First-principles data

interstitial Si near the interface of SiO2 on Si(001) (model 3), host a-SiO2, depth from interface 1: 1.0 Å, bonded neighbors: 3 O at q = +2, 1 H and 3 Si at q = 0 by hybrid DFT (HSE06) (remark: one site in one model; shallow levels aren't counted; includes a wider rearrangement of the stack; the defect moves or rebonds away from this site) -> stable charge across the gap of Si 0.00 e